First-principles data

crystal, symmetry, case, method, remark, isotropic component of the germanium-73 hyperfine tensor [MHz], uniaxial part (A∥ − A_iso)/2 of the Ge-73 hyperfine tensor [MHz]
diamond-cubic Ge, Fd-3m, "Al on Ge's site next to S on Ge's site, at the measured lattice, charge 0, spin 1/2, about C3v symmetry, nucleus: Ge with 4 Ge at 2.45 to 2.46 Å, 9.78 Å from the atom with the most spin, mean of 3 alike", DD-PBE0 on HSE06 geometries, "the cell is far too small for this state; sensitive to the k-mesh; rough, as it's sensitive to the k-mesh; the isotropic part lacks core polarization", -7.44, -0.11
alpha-quartz GeO2, -, "substitutional aluminum impurity at the germanium site (Al(Ge)), charge +1, spin 1, about C2 symmetry, nucleus: Ge with 4 O at 1.73 to 1.76 Å, 4.02 Å from the atom with the most spin, mean of 2 alike", DD-PBE0 on HSE06 geometries, the isotropic part lacks core polarization, 0.49, -0.04
cubic Y2O3, -, "oxygen self-interstitial adjacent to a substitutional germanium impurity at the yttrium site (O(i)–Ge(Y)), charge 0, spin 1/2, on the Y site with 6 O at a mean 2.28 Å, about C1 symmetry, nucleus: Ge with 4 O at 1.75 to 1.81 Å, part of the defect, 3.83 Å from the atom with the most spin", DD-PBE0 on HSE06 geometries, this charge is never the stable one; the isotropic part lacks core polarization, -14.7, -1.29